DFT results

Crystal; Symmetry; Functional; Result
Cu1 O6 Ru2; #136; r2SCAN+U; "Bader partial charge averaged over Cu sites 1.29 e; Bader partial charge averaged over Ru sites 2.10 e; Bader partial charge averaged over O sites -0.91 e"
Fe1 Pd4 Pt3; #59; DFT (r2SCAN); "Bader partial charge averaged over Fe sites 0.98 e; Bader partial charge averaged over Pd sites -0.04 e; Bader partial charge averaged over Pt sites -0.28 e"
Ni1 Rh1 Y3; #11; DFT (r2SCAN); "Bader partial charge averaged over Y sites 1.41 e; Bader partial charge averaged over Ni sites -1.49 e; Bader partial charge averaged over Rh sites -2.73 e"
Ag1 Pt4 Zn5; #123; DFT (r2SCAN); "Bader partial charge averaged over Pt sites -0.69 e; Bader partial charge averaged over Ag sites -0.22 e; Bader partial charge averaged over Zn sites 0.60 e"
Mg15 Si1; #187; DFT (r2SCAN); Bader partial charge averaged over Si sites -2.89 e
Al4 O11 Y4; #6; DFT (r2SCAN); "Bader partial charge averaged over Y sites 2.16 e; Bader partial charge averaged over Al sites 2.31 e; Bader partial charge averaged over O sites -1.62 e"
BaZn2Si2; I4/mmm; DFT (r2SCAN); "Bader partial charge averaged over Ba sites 1.22 e; Bader partial charge averaged over Zn sites 0.09 e; Bader partial charge averaged over Si sites -0.70 e"
zircon-type CaCrO₄; -; DFT (r2SCAN); "Bader partial charge averaged over Ca sites 1.66 e; Bader partial charge averaged over Cr sites 2.20 e; Bader partial charge averaged over O sites -0.97 e"
Al1 Ga1 Pd1 Rh1; #99; DFT (r2SCAN); "Bader partial charge averaged over Rh sites -1.49 e; Bader partial charge averaged over Pd sites -1.09 e; Bader partial charge averaged over Ga sites 0.58 e; Bader partial charge averaged over Al sites 1.99 e"
P1 S3 Se2 Y6; #12; DFT (r2SCAN); "Bader partial charge averaged over Y sites 1.73 e; Bader partial charge averaged over P sites -2.15 e; Bader partial charge averaged over Se sites -1.55 e; Bader partial charge averaged over S sites -1.72 e"
Ca2ZrVO6; P21/c; r2SCAN+U; "Bader partial charge averaged over Ca sites 1.60 e; Bader partial charge averaged over Zr sites 2.61 e; Bader partial charge averaged over V sites 2.25 e; Bader partial charge averaged over O sites -1.34 e"
RaSrGa4O8; Imm2; DFT (r2SCAN); "Bader partial charge averaged over Ra sites 1.68 e; Bader partial charge averaged over Sr sites 1.66 e; Bader partial charge averaged over Ga sites 1.90 e; Bader partial charge averaged over O sites -1.37 e"